[r2SCAN+rVV10 shifted to the HSE06 gap] KNaIn2Br4 (#10): refractive index at long wavelengths = 2.00, electronic permittivity = 4.00, refractive index at 589 nm = 2.10, birefringence at long wavelengths = 0.038, birefringence at 589 nm = 0.043, Abbe number = 14
[r2SCAN+U shifted to the HSE06 gap] NaCuCoF5 (#2): refractive index at long wavelengths = 1.48, electronic permittivity = 2.20, refractive index at 589 nm = 1.50, birefringence at long wavelengths = 0.055, birefringence at 589 nm = 0.063, Abbe number = 41
[r2SCAN+U shifted to the HSE06 gap] Co5AlO8 (R-3m): refractive index at long wavelengths = 2.26, electronic permittivity = 5.12, refractive index at 589 nm = 2.38, birefringence at long wavelengths = 0.020, birefringence at 589 nm = 0.015, Abbe number = 14
[r2SCAN+rVV10 shifted to the HSE06 gap] C13H8ClF2NO (#2): refractive index at long wavelengths = 1.81, electronic permittivity = 3.29, refractive index at 589 nm = 1.87, birefringence at long wavelengths = 0.433, birefringence at 589 nm = 0.498, Abbe number = 19
[r2SCAN+rVV10 shifted to the HSE06 gap] SrAuScTe3 (#11): refractive index at long wavelengths = 3.19, electronic permittivity = 10.2, refractive index at 589 nm = 3.90, birefringence at long wavelengths = 0.183, birefringence at 589 nm = 0.278, onset of direct absorption at 1 per μm = 0.88 eV
[r2SCAN shifted to the HSE06 gap] RbPH2 (#15): refractive index at long wavelengths = 1.76, electronic permittivity = 3.11, refractive index at 589 nm = 1.84, birefringence at long wavelengths = 0.094, birefringence at 589 nm = 0.149, Abbe number = 13
[r2SCAN+rVV10 shifted to the HSE06 gap] BaCa2MnSe4 (Cmcm): refractive index at long wavelengths = 2.29, electronic permittivity = 5.26, refractive index at 589 nm = 2.42, birefringence at long wavelengths = 0.025, birefringence at 589 nm = 0.025, onset of direct absorption at 1 per μm = 3.21 eV
[r2SCAN+rVV10 shifted to the HSE06 gap] C6H15CdN9O3 (Cc): refractive index at long wavelengths = 1.65, electronic permittivity = 2.74, refractive index at 589 nm = 1.67, birefringence at long wavelengths = 0.137, birefringence at 589 nm = 0.145, Abbe number = 52